| formula | symmetry | method | ħω_p (majority spin) [eV] | majority-spin density of states at the Fermi level [per eV per atom] | majority-spin electron–phonon coupling constant λ | majority-spin transport electron-phonon coupling constant | Drude plasma energy ħω_p in the minority-spin channel [eV] | minority-spin DOS at EF [per eV per atom] |
|---|---|---|---|---|---|---|---|---|
| Fe3NiN | Pm-3m | GGA-PBEsol | 3.4 | 0.39 | 1.74 | 1.81 | 2.4 | 0.75 |